Calculated properties

| formula | space group | system | theory | result |
|---|---|---|---|---|
| O3Sb2 | Pccn | oxygen vacancy defect (Vac_O), site 4c at 0.25 0.25 0.52 | DD-RSH-CAM | transition level above valence band (+2/0) 2.50 eV; transition level below conduction band (+2/0) 1.35 eV |
| Ba2TiO4 | P21/c | La on Ba's site, site 4e at 0.03 -0.0 0.3 | r2SCAN with HSE06 band edges | transition level above valence band (+1/0) 4.57 eV; transition level below conduction band (+1/0) 1.17 eV |